Q: What does r2SCAN+rVV10 give for P21/m V2O5(001) on P63/mmc MoTe2(0001)?
A: The interfacial work of separation is 0.343 J/m², the minimum atom–atom distance between film and substrate is 3.16 Å and the interface dipole is 2.42 eV.

Task: estimate the r2SCAN+rVV10 with HSE06 band edges result for Ba2ZnSb2 (110) [Ibam] on an InSe (0001) [R3m] substrate.
Answer: ΔE_v (Ba2ZnSb2 relative to InSe) 1.51 eV and ΔE_c (Ba2ZnSb2 relative to InSe) 1.00 eV

Task: estimate the r2SCAN+rVV10 with HSE06 band edges result for CuNbO3 (021) [C2/m] on a MoTe2 (0001) [P6_3/mmc] substrate.
Answer: ΔE_v (CuNbO3 relative to MoTe2) -1.11 eV and ΔE_c (CuNbO3 relative to MoTe2) -0.0757 eV

Q: What does r2SCAN+rVV10 give for a film of GaSe (0001) [P6_3/mmc] on ZnCN2 (110) [I-42d]?
A: The interfacial work of separation is 0.269 J/m², the minimum atom–atom distance between film and substrate is 3.14 Å and the interface dipole is -0.318 eV.

Q: What does r2SCAN+rVV10 give for a film of FeSe2 (101) [Pnnm] on CuInS2 (101) [I-42d]?
A: The interfacial work of separation is 0.497 J/m², the minimum atom–atom distance between film and substrate is 2.26 Å and the interface dipole is -0.369 eV.

Q: What does r2SCAN+rVV10 with HSE06 band edges give for LuNiSb (110) [F-43m] on a Cu2O (110) [Pn-3m] substrate?
A: The ΔE_v (LuNiSb relative to Cu2O) is 1.57 eV and the ΔE_c (LuNiSb relative to Cu2O) is -0.0373 eV.

Task: estimate the r2SCAN+rVV10 result for a film of GeO2 (110) [P4_2/mnm] on InGaAs2 (100) [P-4m2] [zincblende (110)], lattice match 2.
Answer: interfacial work of separation 0.677 J/m², minimum atom–atom distance between film and substrate 2.20 Å and interface dipole 1.43 eV

Q: What does r2SCAN+rVV10 give for a film of ZnF2 (110) [P4_2/mnm] on BeO2H2 (001) [P2_12_12_1]?
A: The interfacial work of separation is 1.43 J/m², the minimum atom–atom distance between film and substrate is 1.55 Å and the interface dipole is 1.00 eV.

Q: What does r2SCAN+rVV10 with HSE06 band edges give for SnSb2Te4 (0001) [R-3m] on an InP (111)B [F-43m] substrate?
A: The ΔE_v (SnSb2Te4 relative to InP) is 0.0128 eV and the ΔE_c (SnSb2Te4 relative to InP) is -1.15 eV.

Q: What does r2SCAN+rVV10 give for a film of Ca2GeO4 (101) [Pnma] on Rb2SnCl6 (111) [Fm-3m], lattice match 2?
A: The interfacial work of separation is 0.540 J/m², the minimum atom–atom distance between film and substrate is 2.75 Å and the interface dipole is -0.289 eV.

Q: What does r2SCAN+rVV10 with HSE06 band edges give for InSbS3 (001) [Pnma] covered by Pt (111) [Fm-3m] (remark: this method failed a lab check: a barrier's change between two metals on one substrate)?
A: The electron barrier height is 0.851 eV and the hole barrier height is 1.30 eV.

Task: estimate the r2SCAN+rVV10 result for a film of Sr2Sn (101) [Pnma] on Sr4P2O (001) [I4/mmm].
Answer: interfacial work of separation 0.864 J/m², minimum atom–atom distance between film and substrate 2.83 Å and interface dipole 0.491 eV

Task: estimate the r2SCAN+rVV10 result for a film of Co2Al9 (001) [P2_1/c] on NdCd (100) [Pm-3m].
Answer: interfacial work of separation 2.61 J/m², minimum atom–atom distance between film and substrate 2.46 Å and V_CPD 1.54 eV

Task: estimate the r2SCAN+rVV10 with HSE06 band edges result for KF (100) [Fm-3m] on a CdP2 (100) [Pna2_1] substrate, lattice match 2.
Answer: ΔE_v (KF relative to CdP2) -4.48 eV and ΔE_c (KF relative to CdP2) 1.81 eV

Task: estimate the r2SCAN+rVV10 result for P63cm GdInO3(10-10) on R-3m Ca2AsI(10-14).
Answer: interfacial work of separation 1.50 J/m², minimum atom–atom distance between film and substrate 2.23 Å and interface dipole -0.946 eV

Task: estimate the r2SCAN+rVV10 result for a film of Re (0001) [P6_3/mmc] on CdS (110) [F-43m], lattice match 3.
Answer: minimum atom–atom distance between film and substrate 2.34 Å and interface dipole 0.538 eV